Q: What does LAK + Landauer transport give for the (10-15)[1-210] symmetric tilt grain boundary of hcp Re (remark: the same calculation in r2SCAN missed its lab check; may depend on the cell's size)?
A: The resistance–area product (RA) is 1.24 fΩ m², the mean electron reflection probability is 63.4 % and the Landauer–Büttiker conductance per unit area is 0.5110 ×10¹⁵ S/m².

Task: estimate the rev-vdW-DF2 result for the reaction Mo((CH3)3CN)2(N(CH3)2)2* → Mo((CH3)3CN)2(CH3NCH2)(N(CH3)2)* + H* on Mo(111) (remark: this method puts whole depositions too far uphill).
Answer: ΔE of reaction with adsorbates at infinite separation -0.84 eV